According to scalar-relativistic r²SCAN, an isolated pair of neutral Ti and Fe atoms (lowest electronic state found, relative to the separate atoms) (remark: not checked against measurements; r2SCAN's free Ti atom has a configuration that isn't the lowest in CCSD(T)) has an interaction energy (0.8 Å apart) of 151.7 eV, an interaction energy (0.9 Å apart) of 85.45 eV, an interaction energy (1 Å apart) of 47.64 eV, an interaction energy (1.1 Å apart) of 24.97 eV, an interaction energy (1.2 Å apart) of 11.47 eV and an interaction energy (1.3 Å apart) of 3.821 eV. At the scalar-relativistic ωB97M-V level, an isolated pair of neutral Zr atoms (lowest electronic state found, relative to the separate atoms) (remark: not checked against measurements) shows an interaction energy (0.8 Å apart) of 492.2 eV, an interaction energy (0.9 Å apart) of 310.3 eV, an interaction energy (1 Å apart) of 197.0 eV, an interaction energy (1.1 Å apart) of 124.5 eV, an interaction energy (1.2 Å apart) of 78.91 eV and an interaction energy (1.3 Å apart) of 49.17 eV.